- S$_2$SeTa$_2$ (space group #11): r2SCAN calculated density 8.86 g/cm³, decomposition energy ΔE$_d$ (compound minus competing phases) 28 meV per atom, E$_{coh}$ 5.94 eV per atom, density of states at the Fermi energy 0.41 per eV per atom
- AgRh(SO4)2 (space group C2/m): r2SCAN+rVV10 calculated density 4.62 g/cm³, decomposition energy ΔE$_d$ (compound minus competing phases) -19 meV per atom, E$_{coh}$ 4.35 eV per atom
- O$_5$TaV (space group #62): r2SCAN calculated density 4.50 g/cm³, decomposition energy ΔE$_d$ (compound minus competing phases) -37 meV per atom, E$_{coh}$ 6.67 eV per atom
- P$_3$STh$_4$ (space group #166): r2SCAN calculated density 8.81 g/cm³, decomposition energy ΔE$_d$ (compound minus competing phases) 6 meV per atom, E$_{coh}$ 6.44 eV per atom, density of states at the Fermi energy 0.61 per eV per atom
- IrKP (space group #64): r2SCAN+rVV10 calculated density 5.89 g/cm³, decomposition energy ΔE$_d$ (compound minus competing phases) -17 meV per atom, E$_{coh}$ 4.63 eV per atom, density of states at the Fermi energy 0.20 per eV per atom
- As$_3$Be$_2$PSi$_2$ (space group #5): r2SCAN calculated density 3.73 g/cm³, decomposition energy ΔE$_d$ (compound minus competing phases) 4 meV per atom, E$_{coh}$ 3.95 eV per atom
- gamma-Co$_2$Zn$_{11}$: r2SCAN calculated density 8.06 g/cm³, decomposition energy ΔE$_d$ (compound minus competing phases) -5 meV per atom, E$_{coh}$ 2.04 eV per atom, density of states at the Fermi energy 0.26 per eV per atom
- TiTaTe4 (space group P-3m1): r2SCAN+rVV10 calculated density 7.49 g/cm³, decomposition energy ΔE$_d$ (compound minus competing phases) 19 meV per atom, E$_{coh}$ 4.49 eV per atom, density of states at the Fermi energy 0.60 per eV per atom
- AsInS$_4$ (space group #82): r2SCAN calculated density 3.33 g/cm³, decomposition energy ΔE$_d$ (compound minus competing phases) 75 meV per atom, E$_{coh}$ 3.16 eV per atom
- N$_7$ScSi$_4$Sr (space group #186): r2SCAN calculated density 3.94 g/cm³, decomposition energy ΔE$_d$ (compound minus competing phases) -24 meV per atom, E$_{coh}$ 5.97 eV per atom
- Bi$_2$Cu$_2$O$_4$Se$_2$Y (space group #139): r2SCAN+rVV10 calculated density 7.78 g/cm³, decomposition energy ΔE$_d$ (compound minus competing phases) -61 meV per atom, E$_{coh}$ 4.69 eV per atom, density of states at the Fermi energy 0.20 per eV per atom
- NaMgVO4 (space group Cmcm): r2SCAN calculated density 3.25 g/cm³, decomposition energy ΔE$_d$ (compound minus competing phases) 6 meV per atom, E$_{coh}$ 5.35 eV per atom
- InPrRh (space group #189): r2SCAN calculated density 8.73 g/cm³, decomposition energy ΔE$_d$ (compound minus competing phases) 7 meV per atom, density of states at the Fermi energy 0.74 per eV per atom
- Cs3Mg2Cl7 (space group I4/mmm): r2SCAN calculated density 3.28 g/cm³, decomposition energy ΔE$_d$ (compound minus competing phases) 10 meV per atom, E$_{coh}$ 3.48 eV per atom
- CuIn3P2S2 (space group P-4m2): r2SCAN calculated density 4.73 g/cm³, decomposition energy ΔE$_d$ (compound minus competing phases) 15 meV per atom, E$_{coh}$ 3.47 eV per atom
- Ta6AlSb (space group Pm-3): r2SCAN calculated density 14.31 g/cm³, decomposition energy ΔE$_d$ (compound minus competing phases) 47 meV per atom, E$_{coh}$ 6.89 eV per atom, density of states at the Fermi energy 1.33 per eV per atom
- ErPdSn (space group #189): r2SCAN calculated density 10.23 g/cm³, decomposition energy ΔE$_d$ (compound minus competing phases) -90 meV per atom, density of states at the Fermi energy 0.33 per eV per atom
- F$_7$O$_5$V$_4$ (space group #1): r2SCAN+U calculated density 3.51 g/cm³, decomposition energy ΔE$_d$ (compound minus competing phases) 3 meV per atom
- Mn5Ga6 (space group C2/m): r2SCAN calculated density 6.96 g/cm³, decomposition energy ΔE$_d$ (compound minus competing phases) 40 meV per atom, E$_{coh}$ 3.20 eV per atom, density of states at the Fermi energy 0.47 per eV per atom
- AlCr$_3$ (space group #166): r2SCAN calculated density 5.72 g/cm³, decomposition energy ΔE$_d$ (compound minus competing phases) 0 meV per atom, E$_{coh}$ 3.65 eV per atom
- Ag5Se3 (space group P-1): r2SCAN calculated density 7.46 g/cm³, decomposition energy ΔE$_d$ (compound minus competing phases) 46 meV per atom, E$_{coh}$ 2.82 eV per atom, density of states at the Fermi energy 0.32 per eV per atom
- Lu$_6$O$_{12}$W (space group #148): r2SCAN calculated density 9.76 g/cm³, decomposition energy ΔE$_d$ (compound minus competing phases) -10 meV per atom, E$_{coh}$ 7.18 eV per atom
- YCo2Ge2 (space group I4/mmm): r2SCAN calculated density 7.40 g/cm³, decomposition energy ΔE$_d$ (compound minus competing phases) -67 meV per atom, E$_{coh}$ 4.82 eV per atom, density of states at the Fermi energy 0.49 per eV per atom
- bcc sulphur hexafluoride: r2SCAN+rVV10 calculated density 2.61 g/cm³, decomposition energy ΔE$_d$ (compound minus competing phases) 12 meV per atom, E$_{coh}$ 3.15 eV per atom [observed: SF6 (phase not stated): density = 2.863 g/cm³ (77.95 K)]